Calculated properties

compound & symmetry & observed & method & result \\
\hline
NbVO5 & Pnma & - & r2SCAN & density 3.22 g/cm³; energy above competing phases -41 meV/atom; cohesive energy 6.31 eV/atom \\
Na$_{3}$Ge$_{3}$TaSi$_{2}$O$_{14}$ & P1 & - & r2SCAN & density 4.51 g/cm³; energy above competing phases 40 meV/atom; cohesive energy 5.51 eV/atom \\
LiBC (lithium borocarbide) & P6$_{3}$/mmc & - & r2SCAN+rVV10 & density 2.18 g/cm³; energy above competing phases -88 meV/atom; cohesive energy 5.66 eV/atom \\
ZrScP$_{2}$ & I4$_{1}$/amd & - & r2SCAN & density 4.43 g/cm³; energy above competing phases 4 meV/atom; cohesive energy 5.75 eV/atom; states at Fermi level 0.36 per eV per atom \\
KYPt2 & Pmmn & - & r2SCAN & density 8.51 g/cm³; energy above competing phases 165 meV/atom; cohesive energy 4.82 eV/atom; states at Fermi level 0.04 per eV per atom \\
RuBa$_{6}$O$_{8}$ & I4/mmm & - & r2SCAN & density 6.28 g/cm³; energy above competing phases 1 meV/atom; cohesive energy 5.29 eV/atom; states at Fermi level 0.10 per eV per atom \\
Nb5MoC6 & Pmma & - & r2SCAN & density 7.91 g/cm³; energy above competing phases 46 meV/atom; cohesive energy 7.47 eV/atom; states at Fermi level 0.36 per eV per atom \\
WAs$_{2}$O$_{7}$ & P2$_{1}$3 & - & r2SCAN+U & density 5.14 g/cm³; energy above competing phases 95 meV/atom \\
Ca3Pd12Ag & Im-3m & - & BEEF-vdW & density 8.82 g/cm³; states at Fermi level 1.17 per eV per atom \\
τ-Ni$_{21}$B$_{6}$Sb$_{2}$ & - & - & r2SCAN & density 8.86 g/cm³; energy above competing phases -7 meV/atom; cohesive energy 5.07 eV/atom; states at Fermi level 0.61 per eV per atom \\
BiAgCu$_{5}$Ca$_{6}$P$_{5}$ & P$\bar{6}$2m & - & r2SCAN & density 4.78 g/cm³; energy above competing phases 55 meV/atom; cohesive energy 3.89 eV/atom \\
Sn$_{2}$CaLi$_{2}$Te$_{4}$ & R$\bar{3}$m & - & r2SCAN & density 4.97 g/cm³; cohesive energy 3.21 eV/atom \\
HfSiTe & P-3m1 & HfSiTe (P4/nmm): density = 8.47 g/cm³ (calculated from lattice parameters) & r2SCAN+D4 & density 7.97 g/cm³; energy above competing phases 155 meV/atom; states at Fermi level 0.24 per eV per atom \\
Mo$_{2}$Cr$_{3}$O$_{12}$ & Pbcn & - & r2SCAN & density 3.44 g/cm³; energy above competing phases 4 meV/atom; cohesive energy 5.41 eV/atom \\
TiTa3S6 & P63/mcm & - & rev-vdW-DF2 & density 7.35 g/cm³; energy above competing phases -11 meV/atom; states at Fermi level 0.58 per eV per atom \\
MoNbO$_{4}$ & P2$_{1}$ & - & r2SCAN+rVV10 & density 6.17 g/cm³; energy above competing phases 31 meV/atom; cohesive energy 6.52 eV/atom \\
Ag$_{2}$RbSe$_{2}$ & P$\bar{3}$m1 & - & r2SCAN & density 5.57 g/cm³; energy above competing phases 81 meV/atom; states at Fermi level 0.74 per eV per atom \\
Pt$_{2}$Y$_{4}$N & P4/mmm & - & r2SCAN & density 8.72 g/cm³; energy above competing phases 175 meV/atom; cohesive energy 5.86 eV/atom; states at Fermi level 0.65 per eV per atom \\
TiInSbO$_{6}$ & P312 & - & r2SCAN & density 6.01 g/cm³; cohesive energy 5.17 eV/atom \\
AlScBeO$_{4}$ & Pnma & - & r2SCAN & density 3.70 g/cm³; energy above competing phases 143 meV/atom; cohesive energy 6.53 eV/atom \\
CaFe$_{2}$As$_{2}$ (Ca122) & I4/mmm & - & r2SCAN & density 5.39 g/cm³; energy above competing phases 7 meV/atom; cohesive energy 4.01 eV/atom; states at Fermi level 0.11 per eV per atom \\
MnAg$_{2}$TeO$_{6}$ & P$\bar{3}$1c & - & r2SCAN+U+rVV10 & density 6.54 g/cm³; energy above competing phases -30 meV/atom \\
Ti$_{8}$BiO$_{7}$ & Cmmm & - & r2SCAN & density 5.89 g/cm³; energy above competing phases 29 meV/atom; cohesive energy 6.18 eV/atom; states at Fermi level 0.44 per eV per atom \\
SrTeO4 & Pbcn & - & r2SCAN & density 5.01 g/cm³; energy above competing phases -112 meV/atom; cohesive energy 4.53 eV/atom \\